Calculated properties

InSb-IV in Cmcm, point defect Ir_In (site 1 of 2), site fraction 1/12 / rev-vdW-DF2 (remark: doubtful: it includes the strain energy of another functional's geometry) / substitution energy: 1.34 eV
Ni2RuW in I-4m2, (100) surface plane, 3.7 Å thick / GAM / density of states within about 0.2 eV of the Fermi level: 1.303 states/eV per atom
AuAlS2 in P2/c, (110) surface, 6.3 Å film / HISS / ionization potential: 7.70 eV
AgAu9Cu8 in Cm, two widely spaced dopants / r²SCAN / density of states within about 0.4 eV of the Fermi level: 0.294 states/eV per atom
InS3Sc, point defect V_S (q = 0) (next to 1 In and 2 Sc) in a sheet, simulation box of 20 atoms / HSE12 / calculated widest gap near the Fermi level: 2.778 eV / calculated gap between filled and empty levels: 2.778 eV
Pd5InGe in P4/mmm, Au substituting for Pd (12-fold site), 1 in 20 / GGA-PBEsol / density of states within about 0.4 eV of the Fermi level: 0.319 states/eV per atom
Ca2HgSn in Fm-3m, (110) surface, 16.0 Å film / HSE / ionization potential: 3.31 eV
AlIn5 in Fmmm, point defect Al_In (q = 0) (10-fold site), simulation box of 24 atoms / GGA-PBEsol / density of states within about 0.4 eV of the Fermi level: 0.452 states/eV per atom